Calculations on SnCoTm in Pnma, orthorhombic with r2SCAN yield a dNN(Co–Sn) of 2.62 Å and a dNN(Tm–Co) of 2.91 Å.